DFT results

Calculations on the surface reaction N₂H₄* → NH₂NH* + H* over Ir(111) in the presence of 3.1 adsorbed acac groups per nm² (1.61 nm² cell, acac: acetylacetonate) with harmonic transition-state theory on RPBE//rev-vdW-DF2 (remark: the layer rearranges into a higher form than its reference, and a lower one may exist; the layer has a lower arrangement that the search missed; the barrier may be too high, as the path starts above the reactants' lowest state; the search may have missed a lower arrangement of the layer) yield a 200 °C forward rate constant, log10(k/s⁻¹) of 4.2, a 300 °C forward rate constant, log10(k/s⁻¹) of 5.8 and a 400 °C forward rate constant, log10(k/s⁻¹) of 6.9.

Calculations on a Ga atom (bonded to 6 O; to 5 O without the defect; 2.45 Å from the defect) at an O vacancy holding two H (charge +2; as one H on metal and a hydroxyl; the missing O was bonded to 2 In and 1 Ga; nearest metals Ga at 1.7 Å, In at 2.3 Å, In at 2.9 Å, In at 3.3 Å and Zn at 3.4 Å) in a-In–Ga–Zn–O with cation ratio In:Ga:Zn = 3:1:1 with LAK on r²SCAN geometries (remark: such values missed their lab check; a learned potential made the glass; includes a lasting rearrangement of the glass) yield a ⁷¹Ga QCC (C_Q) of -22.9 MHz.

Calculations on Si–O bond scission in Si(OSiH₃)₂(CH₃)–OSiH₃ (low-k SiCOH cluster model) by HF together with H₃O⁺ in water (3 extra explicit H2O, [preassociated etchant] = 1 M, associative mechanism) with r²SCAN-D4/SMD//B3LYP-D4 (remark: this method missed its lab check) yield a Δ‡G at 25 °C (greatest increase from the reactants or any preceding local minimum) of 83.5 kJ mol⁻¹ and a log10(k_Eyring/s⁻¹) per bond at 25 °C with 1 mol/L pre-associated etchant of -1.8.

Calculations on the reaction CH4* → CH3* + H* on Ru/Si-terminated CsCl-type RuSi(110) precovered with 8.2 CH3 per nm² (cell cross-section 0.97 nm^2) with RPBE//rev-vdW-DF2 (remark: the barrier may be too high, as the path starts above the reactants' lowest state; the surface itself rearranges; the layer rearranges into a higher form than its reference, and a lower one may exist) yield an E_TS − E(gas-phase reactant) of 2.74 eV and a ΔE_a,app (covered − clean), with gas-phase reference states of 1.35 eV.

Calculations on a free-standing 1.19 nm thick (111) film of Au [Fm-3m] (5 atomic layers, with 6.8 Cl atoms/nm² adsorbed in an ordered layer on the top face, 300 K, current along [1-21]) with PBEsol on rescaled r²SCAN geometries (remark: not checked against measurements; the adsorbed atoms are so close that they probably repel and overlap) yield a ballistic conductance per unit width for a Fermi level shift of -0.2 eV of 11.4 G₀/nm, a ballistic conductance per unit width for a Fermi level shift of -0.1 eV of 11.7 G₀/nm, a ballistic conductance per unit width for a Fermi level shift of +0.1 eV of 11.5 G₀/nm and a ballistic conductance per unit width for a Fermi level shift of +0.2 eV of 11.4 G₀/nm.

Calculations on gaseous Pt(OH)(acac)⁺ (doublet, cation of: (acetylacetonato)(hydroxo)platinum) with ωB97X-D3(BJ) yield a zero-point vibrational energy of 3.486 eV.

With DD-PBE0 on HSE06 geometries, we obtain for gallium-site indium next to gallium-site manganese in hexagonal gallium(III) nitride (charge 0, spin 2, about Cs symmetry, nucleus: Ga with 4 N at 1.92 to 1.96 Å, 3.22 Å from the atom with the most spin, mean of 2 alike) a ⁶⁹Ga quadrupole coupling constant of 3.19 MHz and a ∫(ρ↑ − ρ↓) dV over the atom's Voronoi cell of 0.013 electrons.

Calculations on a Ga atom (neighbours O at 1.80, 1.84, 1.86 and 1.94 Å; nearest metal In at 3.11 Å; 3.66 Å from the defect) at an O vacancy (charge +2; the missing O was bonded to 4 In; nearest metals In at 1.8 Å, In at 2.3 Å, In at 2.5 Å, In at 2.8 Å and Ga at 3.5 Å) in amorphous In-Ga-O with In:Ga = 2:1 with r²SCAN ΔSCF (remark: not checked against measurements; a learned potential made the glass; includes a lasting rearrangement of the glass; without the cell's charged background, about 0.2 eV higher per unit of positive charge) yield a Ga 2p XPS binding energy shift vs. the mean over Ga atoms in the defect-free film of 0.25 eV.

With r²SCAN on r²SCAN+rVV10 geometries, we obtain for a C atom (in CHO; bonded to H and O, and to N of the surface) of reacted CO (turned into CH2NO (with NH2 from the slab, on Si)) on α-cristobalite SiO2(101) with 4.9 NH2 per nm² (coverage 0.61 per nm²) (remark: one of several forms of this termination; the surface is metastable, as it has a lower form; other products may be lower; less sure, as electrons probably drifted into a level that the hole pulls down) a Bader charge on C in the core-hole state, including the charge of the hole of 0.06 e and an adsorbate Bader electron gain in the core-hole state (overstates charge transfer) of 1.32.

With HSE06-D3(BJ)//r²SCAN+rVV10, we obtain for the reaction Y(OCH3)* + F* + CH3OH(g) → Y(OCH3)2* + HF(g) at a top Y atom (originally bonded to 8 F) on (010) YF₃ (1.66 nm^2 surface supercell) (remark: not checked against measurements) a ligand uptake energy (negative = exothermic) of 0.46 eV.

Calculations on polar orthorhombic (Pca21) Hf0.5Zr0.5O2 with Ca on 6.25% of the cation sites and compensating vacancies on 3.12% of the O sites ((001) film at 0% biaxial strain, one quasi-random Hf15Zr15Ca2O62 cell, uniform polarization reversal with oxygen crossing the cation planes, through Pbcm) with r²SCAN+rVV10 (remark: not checked against measurements) yield a ferroelectric switching barrier of 144.5 meV per formula unit, an energy offset of the reversed-polarization state from the starting state, without dopant migration of 1.3 meV per formula unit and a ½ΔP on switching, c-axis component of 64.1 μC cm⁻².

With RPBE, we obtain for diffusion of O along the (202̄1)[12̄10] symmetric tilt GB in hcp Ru (remark: the same calculation in r2SCAN missed its lab check) an E(substitutional O) − E(most stable O state there) of 0.06 eV and an energy penalty for interstitial occupancy by O relative to its most stable state there of 0.00 eV.

Calculations on the band of the bend of CH bonded to two C and two Mo (mixed with the C-C stretch of CH bonded to two C and Mo; skeletal bend at CH bonded to two C and two Mo; the 2nd highest in wavenumber of 3 such; one mode per cell) at the reacting site after the step aniline → NHPh* + H* (aniline dissociates at a bond to H) on Mo(110) with no preadsorbed species (supercell cross-section 1.1 nm²) with rev-vdW-DF2 (remark: not checked against measurements; the product may have lower forms) yield an IR intensity per cell with the field normal to the surface of 0.1 km/mol.

Calculations on an O atom (bonded to 2 In and 2 Zn; 3.21 Å from the defect) at interstitial H (charge -1; as H on metal; nearest metals Zn at 1.7 Å, Zn at 1.9 Å, In at 2.3 Å, Zn at 2.5 Å and Zn at 3.1 Å) in amorphous In-Ga-Zn oxide (In:Ga:Zn = 5:1:6) with r2SCAN (remark: not checked against measurements; a learned potential made the glass; usually not the lowest form at this charge; includes a lasting rearrangement of the glass; without the cell's charged background, about 0.2 eV higher per unit of positive charge; with the core hole its sign may differ) yield an initial-state O 1s core-level binding energy shift relative to the O average in the defect-free film of 0.10 eV and an initial-state O 1s core-level shift (CLS) from the same atom's binding energy in the pristine structure of 0.07 eV.

Calculations on S on O's site in HfZrO4 [Pc] (on the O site with 2 Hf + 1 Zr neighbours at a mean 2.11 Å, net spin 0 μB at charge +4 and 1 μB at charge +3, in a metastable form at charge +4) with HSE06 (remark: it has rearranged away from the named sites; one charge is never the lowest (negative U); such energies were too low in their lab check) yield a vertical optical emission energy, conduction band to defect, charge +4 before capture of 1.92 eV.

Calculations on oxygen-site fluorine next to yttrium-site hafnium in cubic yttrium(III) oxide (charge 0, on the Y site with 6 O at 2.25 to 2.33 Å, atom: O with 1 Hf at 2.07 Å and 3 Y at 2.33 to 2.40 Å, 2.1 Å from the defect) with r²SCAN ΔSCF (remark: such values missed their lab check) yield an O 1s core-level shift (CLS) referenced to the ideal bulk crystal of 0.33 eV, an O 1s initial-state CLS vs. defect-free bulk of 0.43 eV and a final-state term of the O 1s CLS (referenced to the defect-free bulk) of -0.10 eV.

Calculations on Ca,Ta-codoped polar orthorhombic ZrO₂ (Pca2₁) with 6.25% Ca and 12.5% Ta on the cation sites (zero stress, single Zr₂₆Ta₄Ca₂O₆₄ SQS, homogeneous polarization switching via Pbcm, O ions crossing the cation planes) with r²SCAN+rVV10 (remark: this method missed its lab check; real films switch at far lower fields) yield a homogeneous-switching coercive field from the path's steepest slope, forward of 14.3 MV/cm and an E_c (intrinsic, max. path slope, backward) of 17.0 MV/cm.

With r²SCAN+rVV10, we obtain for free-standing wz-GaN(101̄0) (bulk space group P6_3mc, thickness of 6 cation layers) (2×1 cell, bare, 1 Al_Ga per 33 Å² cell, dopants in the outermost cation layer) (remark: not checked against measurements) an effective coordination number averaged over Al sites of 3.9, a mean Al–ligand bond length of 1.873 angstrom, an average q_Bader(Al) of 2.42 e and an average change in the vectors between bonded atoms far from any dopant of 0.00 angstrom.

With rev-vdW-DF2, we obtain for a MgCl₂ layer stacked antiparallel on PtSe₂ in the AbC CbA configuration (site letters run upward, cations lowercase and anions uppercase, layers constrained to equal in-plane lattice constants) (remark: not checked against measurements; sensitive to the choice of valence shells) an E − E(AbC AcB) of 51.90 meV per unit cell and an interlayer spacing d (between the facing atomic planes) of 3.745 angstrom.

Calculations on nitrogen-site oxygen next to aluminum-site yttrium in w-aluminium nitride (charge 0, spin 1/2, about C1 symmetry, nucleus: N with 4 Al at 1.87 to 1.90 Å, 1.9 Å from the atom with the most spin) with HSE06 (remark: this charge is never the stable one) yield a ¹⁴N Fermi contact hyperfine constant of 35.8 MHz, a nitrogen-14 anisotropic hyperfine parameter (A∥ − a)/2 of 2.16 MHz, a quadrupolar coupling constant C_Q for nitrogen-14 of -0.20 MHz, an asymmetry parameter η of 0.74, a ∫(ρ↑ − ρ↓) dV over the atom's Voronoi cell of 0.061 electrons and a s-projected spin magnetization within the atom's PAW sphere of 0.011 electrons.

With r²SCAN+rVV10, we obtain for BaTiO₃ (perovskite, 8 f.u.) with 1 La-for-Ba and 1 Na-for-Ba substitutions (lowest-energy configuration found, relaxed to zero stress, space group Cm) (remark: not checked against measurements) an average length of the bonds to barium of 2.814 angstrom, a shortest bond distance involving barium of 2.740 angstrom, an ECoN(Ba) of 11.9, a maximum displacement d_max of Ba from its ideal site of 0.09 angstrom, an average length of the bonds to sodium of 2.776 angstrom and a shortest bond distance involving sodium of 2.621 angstrom.

Calculations on the reaction AlEt3 → AlEt2* + Et* (dissociative adsorption) on Si(100)-p(2×2) buckled-dimer surface, adsorbate-free (slab area 1.18 nm² per cell) with r²SCAN+rVV10 (remark: its k-points omit Γ, so the gap may be too wide) yield a pre-reaction HOMO level of the slab relative to E_vac of -5.35 eV and an E_LUMO − E_vac of the slab before reaction of -4.90 eV.

Calculations on substitutional Ga on an Hf site near the amorphous HfO₂/amorphous InGaZn₄O₇ interface (at a depth of 6.0 Å in amorphous HfO₂ from interface 2, 6-fold coordinated by O) with HSE06 (remark: one site in one model) yield a spin-only total magnetic moment of the supercell, charge state +3 of 0.00 μB, a distance from the Ga atom to its nearest bonded neighbor, O, in the +3 charge state of 1.904 angstrom and an IAO partial charge on Ga (charge state +3) of 1.07 e.

With PBEsol ΔSCF on r²SCAN+rVV10 geometries, we obtain for an I atom (bonded to Zn of the surface; accepting an H bond from O; one of 2 alike) of reacted SiH2I2 (split into SiH2 (on O) and 2 × I (on Zn)) on (0001)-oriented wurtzite-phase ZnO, surface-hydroxylated to 5.6 bridging OH groups/nm² (coverage = 0.92/nm2) (remark: not checked against measurements; the slab has an unscreened polarization field; other products may be lower) an I 3d5/2 core-electron binding energy shift (ΔCEBE) relative to I bound to Si in an isolated SiH₂I₂ molecule of -4.02 eV.

With BEEF-vdW + harmonic transition-state theory on rescaled rev-vdW-DF2 geometries and vibrations, we obtain for outward S diffusion at Ta(110) (θ_S = 1.6 nm⁻², IS: lowest subsurface minimum at depth ≤ 2.15 Å, FS: lowest on-surface minimum) (remark: not checked against measurements; a host atom moved far off its site; the saddle leads to a state with a displaced host atom) a log₁₀[k(200 °C)/s⁻¹] of 10.8, a log₁₀[k(300 °C)/s⁻¹] of 11.2 and a log₁₀[k(400 °C)/s⁻¹] of 11.4.

With r2SCAN, we obtain for hafnium metal [No. 194] (under (0001)[21̄1̄0] shear, all other stress components relaxed) a true shear stress τ at γ = 19.2% of 6.77 GPa and a true shear stress τ at γ = 21% of 6.45 GPa.

With RPBE//rev-vdW-DF2, we obtain for adsorbed CH₃NH on the Al-terminated ZrAl₃(110) slab in the D0₂₃ structure (remark: the same calculation in rev-vdW-DF2 missed its lab check) a formation energy (gas-phase references: CH₄, NH₃, H₂) of 0.05 eV.

With r²SCAN molecular dynamics, we obtain for the recoil ejection of HfF from the surface of rearranged form of amorphous HfO2 with F, then modified (O replaced by 2 F: 3.3 per nm²) (HfF given 15.9 eV along the outward surface normal as one unit, bound by 6 Hf-F bonds, Hf 1.82 Å beneath the top atom, 1.19 nm² cell, T = 0 K, one MD run, leaving fragment counted as the kicked atoms and any ligands that stayed on them, without those that detached) (remark: may be off, as the trajectory didn't conserve energy well; a learned potential made the glass) a rise of the leaving fragment at t = 14.51 fs of 0.56 angstrom, a rise of the leaving fragment at t = 26.91 fs of 1.00 angstrom, a rise of the leaving fragment at t = 43.34 fs of 1.50 angstrom, a rise of the leaving fragment at t = 65.4 fs of 2.03 angstrom, a rise of the leaving fragment at t = 89.78 fs of 2.53 angstrom and a rise of the leaving fragment at t = 115.8 fs of 3.02 angstrom.

Calculations on carbon-site aluminum in hafnium monocarbide [No. 225] with r2SCAN (remark: not checked against measurements) yield a defect formation energy of dissolved Al, carbon chemical potential from diamond, Al from its bulk of 5.34 eV.

Calculations on diffusion of subsurface O toward the Si-terminated NbSi₂(101̄2) surface (10 O* per cell, areal density 9.8 nm⁻², weakest-binding O emerging from its minimum-energy site ≤ 2.15 Å deep to its minimum-energy surface site, other O* staying adsorbed) with r²SCAN+rVV10 on rescaled rev-vdW-DF2 geometries (remark: not checked against measurements; the layer reconstructs the surface, and other reconstructions may be lower; metastable, as a structure with another adatom moved lies lower; the saddle leads to a state with another adatom moved; not the effective barrier, as the route passes a lower minimum that would trap the atom) yield an energy of the saddle point relative to the starting site, without zero-point energy of 2.10 eV.

Calculations on titanium diboride [No. 191] (AlB₂-type phase, under pure shear stress on (0001) along [21̄1̄0]) with r2SCAN (remark: this method missed its lab check) yield an ideal shear strength τ_max (first peak of true stress vs. strain) of 46.6 GPa and a ratio of ideal shear strength to shear modulus of 0.175.

Calculations on sulfur-site selenium next to a hydrogen interstitial in molybdenite (molybdenum(IV) sulfide) [No. 194] (2H phase, at the experimental lattice parameters, q = -1) with r2SCAN yield a mean QTAIM charge q(S) of 2 atoms 2.5 Å from the centre of the defect of -0.64 e, a mean QTAIM charge q(S) of 2 atoms 2.6 Å from the centre of the defect of -0.64 e, a net Bader charge of one sulfur atom located 2.9 Å from the centre of the defect of -0.43 e, a mean QTAIM charge q(Mo) of 2 atoms 3.1 Å from the centre of the defect of 1.19 e, a mean QTAIM charge q(S) of 2 atoms 3.6 Å from the centre of the defect of -0.63 e and a net Bader charge of one molybdenum atom located 4.0 Å from the centre of the defect of 1.19 e.